DFT results

Formula	Space group	Case	Method	Remark	Maximum spin magnetic moment on a single atom [μ_B]
H6PNO4	I-42d	Si substituting for P, 1 in 4	mBEEF	doubtful: the cell's symmetry or starting geometry may have kept it from a lower structure	0.217
double perovskite In$_{2}$MnNiO$_{6}$	-	(010) facet, t$_{film}$ = 5.3 Å	vdW-DF2	-	2.624
monoclinic ScInCrF$_{6}$	#5	(100) facet, t$_{film}$ = 5.8 Å	r2SCAN+rVV10	-	3.262
L12 VPd$_{3}$	-	Ag$_{V}$ center, 1 out of 8	HISS	-	2.498
L12 FePd3	Pm-3m	Ta substituting for Pd, 1 in 24	r2SCAN	-	3.468
Ca2VMnO7	Cm	-	PBEsol	-	1.391
hexagonal La$_{4}$MnOS$_{6}$	#186	-	r2SCAN	not the ground state	4.398
Ca4MgCo3S8	Fmm2	-	HSE06	-	2.560